Calculations on CLu2N2O2 in P63/mmc (lattice fixed to that of In2CN2O2) with r2SCAN yield an electron effective mass of 0.66 m0.
Calculations on AgI6Na in P-1 (biaxially strained by +1.5% in the (001) plane) with r2SCAN yield an electron effective mass of 1.45 m0.
Calculations on InSe3Y in R3m with r2SCAN+rVV10 yield an electron effective mass of 0.19 m0.
With r2SCAN+rVV10, we obtain for MgCu2Cl6 in C2/m (remark: doubtful: the gap is so narrow that the bands may be inverted) an electron effective mass of 2.45 m0.
Calculations on As2C2F12N2Te4 in P21/c (at 4 GPa) with HSE06+D3(BJ) yield an electron effective mass of 1.16 m0.
With HSE06+D3(BJ), we obtain for Ga2S2Se3Zn2 in P-3m1 an electron effective mass of 0.33 m0.
With LDA, we obtain for Cl2Mg2OS in C2 (remark: doubtful) an electron effective mass of 0.45 m0.
Calculations on HgNaSe in C2/m with TASK yield an electron effective mass of 0.37 m0.
With r2SCAN+D4, we obtain for C2H8N4O3 in P21/c (at 1 GPa) an electron effective mass of 2.38 m0.
Calculations on OsO4 in I-42m with rev-vdW-DF2 yield an electron effective mass of 1.92 m0.
Calculations on monoclinic AlNbO4 in C2/m with HSE06 (remark: doubtful) yield an electron effective mass of 1.27 m0.
With r2SCAN, we obtain for NbO4Rb3 in I-42m (biaxially strained by +1.5% in the (100) plane) an electron effective mass of 0.58 m0.
Calculations on Cd4STe3 in P-43m with PBEsol+D3(BJ) yield an electron effective mass of 0.07 m0.
Calculations on Cd2CuGaTe4 in Pmn21 with LDA yield an electron effective mass of 0.04 m0.
Calculations on CsTiSe2 in C2/c with r2SCAN (remark: doubtful) yield an electron effective mass of 1.82 m0.
With mBJ, we obtain for LaSc3O6 in Imm2 (+1% biaxial strain in the (010) plane) (remark: doubtful) an electron effective mass of 7.00 m0.
Calculations on CaTl2MoWO8 in R3m with GAM yield an electron effective mass of 1.95 m0.
With r2SCAN, we obtain for S2SeSn5Te2 in I4mm (remark: doubtful: the gap is so narrow that the bands may be inverted) an electron effective mass of 0.16 m0.
Calculations on Al4CO4 in Cmc21 (biaxially strained by +2% in the (001) plane) with LAK yield an electron effective mass of 0.39 m0.
With r2SCAN+rVV10, we obtain for BiGe2ScTe5 in P3m1 an electron effective mass of 0.27 m0.
Calculations on ClFYb in P4/nmm (at 6 GPa) with TASK yield an electron effective mass of 0.46 m0.
Calculations on Li2S2SeSi in Imm2 with r2SCAN yield an electron effective mass of 0.38 m0.
With HLE17, we obtain for NaLiCrO4 in I-4 an electron effective mass of 7.06 m0.
Calculations on C14H12O8S4 in P-1 (+1% uniaxial strain along [001], other dimensions held) with rVV10 (remark: doubtful) yield an electron effective mass of 3.36 m0.